crystal & space group & case & theory & average DOS within approximately ±0.4 eV of the Fermi level [states/eV per atom] \\
\hline
Nb3Se4 & P63/m & Te substituting for Se (6-fold site), 1 in 24 & r²SCAN+SOC & 0.425 \\
BaLaSi$_2$ & P2$_1$/m, No. 11 & Hf substituting for Ba ($\mathrm{Hf_{Ba}}$), 1 out of 8 & PBEsol & 0.673 \\